Rh4P4Se3S [R3, no. 146]; SCAN (remark: doubtful); electron effective mass 1.22 m_0